Simulation summary

When an extra In atom in hydrogenated amorphous silicon carbide (SiC:H) with 42% H (charge 0, mean over cells' lowest sites) is calculated with HSE06 on r²SCAN geometries (remark: not checked against measurements; the glass is a bond-switching model), the dissolution energy with respect to a free In atom is -0.05 eV.
We ran r²SCAN+rVV10 on one N2 molecule in BPSG (Si₂₈B₆P₄O₇₅ model, Si:B:P = 14:3:2) (at one cell's lowest site, centred 2.82 Å from the nearest atom of the undisturbed glass, closest contact N to O 2.91 Å) (remark: not checked against measurements; the glass is a bond-switching model) and found that its dissolution energy (referenced to the free gas, negative if favorable) is -0.19 eV and its zero-point vibrational energy (ZPVE) correction to the solution energy is 0.03 eV.